Computed values

When TaSiAs (space group P4/nmm) is calculated with LDA (remark: doubtful: it includes the strain energy of another functional's geometry), the formation enthalpy is -0.58 eV atom⁻¹.
When Be2MgZn2O5 (space group Cm) is calculated with LAK (remark: doubtful: it includes the strain energy of another functional's geometry), the formation enthalpy is -2.38 eV atom⁻¹.
We ran SevenNet-0 (machine-learned potential) on Cu1 Ga1 Mg1 S4 Zn1 (space group I-4, No. 82) and found that its formation enthalpy is -0.84 eV atom⁻¹.
We ran PBE+D3(BJ) on cubic InP (space group F-43m, No. 216) (remark: doubtful: it includes the strain energy of another functional's geometry) and found that its formation enthalpy is -0.19 eV atom⁻¹. In experiments on InP (F-43m), the formation enthalpy is -88.7 kJ/mol (298 K).
When ScGaIn2O6 (space group R3) is calculated with WC (remark: doubtful: it includes the strain energy of another functional's geometry), the formation enthalpy is -2.17 eV atom⁻¹.
When Mg1 Se4 Zn3 (space group Pm-3m, No. 221) is calculated with optB88-vdW, the formation enthalpy is -0.66 eV atom⁻¹.
When Ni1 Pd2 Pt1 Si4 (space group Pm, No. 6) is calculated with PET-OMat-S (machine-learned potential), the formation enthalpy is -0.54 eV atom⁻¹.
We ran LDA on Al1 As3 Ga1 In1 (space group P3m1, No. 156) (remark: doubtful: it includes the strain energy of another functional's geometry) and found that its formation enthalpy is -0.30 eV atom⁻¹.
We ran PBEsol on Ca1 Sr3 (space group Pm-3m, No. 221) (remark: doubtful: it includes the strain energy of another functional's geometry) and found that its formation enthalpy is 0.02 eV atom⁻¹.
When PbGeCSi (space group P3m1) is calculated with optB88-vdW (remark: doubtful: it includes the strain energy of another functional's geometry), the formation enthalpy is 0.61 eV atom⁻¹.
When Ga1 In1 O6 Sc2 (space group R3, No. 146) is calculated with PBEsol, the formation enthalpy is -2.69 eV atom⁻¹.
When Al6 As2 P1 Sb3 (space group Cm, No. 8) is calculated with SCAN, the formation enthalpy is -0.37 eV atom⁻¹.
When Ag1 Cu1 S1 (space group Cmcm, No. 63) is calculated with MACE-MPA-0 (machine-learned potential) (remark: doubtful: it relaxed to a cell whose proportions differ from the given one's by over 8%), the formation enthalpy is -0.12 eV atom⁻¹.
When As1 In3 P1 Sb1 (space group Cm, No. 8) is calculated with MACE-MPA-0 (machine-learned potential), the formation enthalpy is -0.19 eV atom⁻¹.
We ran LDA on chalcopyrite CuGaSe₂ and found that its formation enthalpy is -0.46 eV atom⁻¹. Experimentally, it has a formation enthalpy of -316.6 kJ/mol.
We ran PBE+D3(BJ) on Cl1 Y1 (space group R-3m, No. 166) and found that its formation enthalpy is -1.56 eV atom⁻¹.
We ran MACE-MPA-0 (machine-learned potential) on CuPt-ordered In₂AsSb and found that its formation enthalpy is -0.16 eV atom⁻¹.
We ran r2SCAN+rVV10 on a sheet of Hf4PtS8TeSe and found that its formation enthalpy is -1.38 eV atom⁻¹.
When Ca2 Cl1 Sb1 (space group P3m1, No. 156) is calculated with PBEsol, the formation enthalpy is -1.50 eV atom⁻¹.
When a sheet of r-BN (space group R3m) (1 layer) is calculated with MS2 (remark: doubtful: it includes the strain energy of another functional's geometry), the formation enthalpy is -1.33 eV atom⁻¹.
We ran LDA on Pd1 S1 Se1 (space group P2₁/c, No. 14) (remark: doubtful: it includes the strain energy of another functional's geometry) and found that its formation enthalpy is -0.34 eV atom⁻¹.
We ran PET-OMAD-S (machine-learned potential) on ZrSiC2 (space group R3m) and found that its formation enthalpy is 0.04 eV atom⁻¹.
When Lu2 Mg1 S4 (space group Fd-3m, No. 227) is calculated with PBE+D3(BJ), the formation enthalpy is -2.03 eV atom⁻¹.
When Al2 As2 Ga2 N1 P1 (space group Cm, No. 8) is calculated with MACE-MPA-0 (machine-learned potential), the formation enthalpy is -0.44 eV atom⁻¹.